compound  symmetry  theory  mixing enthalpy with respect to Cm InAl₃O₆ and Cm YAl₃O₆ [meV atom⁻¹]
YInAl₆O₁₂  P1, No. 1  GGA-PBE  -0.555